Calculated properties

Task: estimate the r2SCAN result for GaHfSe (space group P4/nmm, no. 129).
Answer: Ga 4s projected DOS at the Fermi level (states/eV per Ga atom) 0.025, Ga 4p projected DOS at the Fermi level (states/eV per Ga atom) 0.40, Hf 5d projected DOS at the Fermi level (states/eV per Hf atom) 0.66 and Se 4p projected DOS at the Fermi level (states/eV per Se atom) 0.12